Simulation summary

DD-r2SCAN run on monoclinic HfO₂ (space group P2₁/c), substitutional tantalum impurity at the hafnium site, net spin 0 μB at charge +1 and 1 μB at charge 0 (remark: such barriers missed their lab check, and real ones can be far lower) finished: classical electron capture barrier at charge +1 from the configuration coordinate diagram = 0.16 eV, electron capture barrier from Marcus theory (initial charge state +1) = 0.13 eV
HISS run on diamond cubic Si (space group Fd-3m), C on Si's site next to a vacancy of Si, net spin 1 μB at charge -1 and 0 μB at charge -2 (remark: the spin is unsure; such barriers missed their lab check, and real ones can be far lower) finished: classical electron capture barrier at charge -1 from the configuration coordinate diagram = 0.09 eV, electron capture barrier from Marcus theory (initial charge state -1) = 0.06 eV